fluorinated m-HfO₂(001) with 7.6 bridging F/nm², surface Hf atom (bonded to 4 O and 2 F, and to Br of the adsorbate; 0.9 Å below the adsorbate-free surface's top heavy atom) beside reacted HBr (split into Br (on Hf) and H (on O)), surface coverage 0.95 nm⁻²; r2SCAN+rVV10 (remark: one of several forms of this termination; the surface is metastable, as it has a lower form; other products may be lower); length of the shortest hafnium–oxygen bond: 2.03 Å; largest bond length d(Hf–O): 2.29 Å; length of the shortest hafnium–fluorine bond: 2.08 Å; largest bond length d(Hf–F): 2.10 Å; substrate–adsorbate bond distance d(Hf–Br): 2.62 Å